Formula; Space group; Method; Vzz at the Ru nucleus [×10²¹ V/m²]; Quadrupole asymmetry parameter for ruthenium; Magnitude of the Ru quadrupole coupling constant [MHz]; Highest Ru NQR frequency [MHz]
Y6RuIr5; Immm; r²SCAN; -0.87; 0.24; 9.71; 2.88